First-principles data

| compound | symmetry | case | theory | result |
|---|---|---|---|---|
| orthorhombic WOs$_{2}$ | Cmcm, No. 63 | (001)-oriented surface | learned potential, on a structure that it relaxed and DFT didn't | adsorption energy of N by a learned potential, which relaxed the structure -1.38 eV; adsorption energy of O by a learned potential, which relaxed the structure -0.98 eV; adsorption energy of N less that of O by a learned potential, which relaxed the structure -0.40 eV |
| hexagonal Rh$_{6}$PbGe$_{4}$ | P$\bar{6}$m2, No. 187 | (10$\bar{1}$0)-oriented surface | learned potential, on a structure that it relaxed and DFT didn't | adsorption energy of N by a learned potential, which relaxed the structure 1.11 eV; adsorption energy of O by a learned potential, which relaxed the structure 1.05 eV; adsorption energy of N less that of O by a learned potential, which relaxed the structure 0.06 eV |
| DyCo3B2 | P6/mmm | (10-10) surface | learned potential, on a structure that it relaxed and DFT didn't | adsorption energy of N by a learned potential, which relaxed the structure -1.12 eV |
| hexagonal RhIrB$_{2}$ | P$\bar{6}$m2, No. 187 | (10$\bar{1}$1)-oriented surface | PET-MAD, on a structure that it relaxed and DFT didn't | adsorption energy of N by a learned potential, which relaxed the structure -1.06 eV; adsorption energy of O by a learned potential, which relaxed the structure -1.28 eV; adsorption energy of N less that of O by a learned potential, which relaxed the structure 0.23 eV |
| hexagonal ThRu$_{3}$B$_{2}$ | P6/mmm, No. 191 | (10$\bar{1}$1)-oriented surface | PET-MAD, on a structure that it relaxed and DFT didn't | adsorption energy of N by a learned potential, which relaxed the structure -2.05 eV |
| orthorhombic YRuGe | Pnma, No. 62 | (101)-oriented surface | learned potential, on a structure that it relaxed and DFT didn't | adsorption energy of N by a learned potential, which relaxed the structure -0.69 eV |
| tetragonal ScNiC$_{2}$ | P4/nmm, No. 129 | (001)-oriented surface | learned potential, on a structure that it relaxed and DFT didn't | adsorption energy of N by a learned potential, which relaxed the structure 0.02 eV; adsorption energy of O by a learned potential, which relaxed the structure -0.18 eV; adsorption energy of N less that of O by a learned potential, which relaxed the structure 0.20 eV |
| monoclinic Rh$_{6}$Ir$_{4}$Pt | C2/m, No. 12 | (51$\bar{1}$)-oriented surface | PET-MAD, on a structure that it relaxed and DFT didn't | adsorption energy of N by a learned potential, which relaxed the structure -0.56 eV; adsorption energy of O by a learned potential, which relaxed the structure 0.31 eV; adsorption energy of N less that of O by a learned potential, which relaxed the structure -0.87 eV |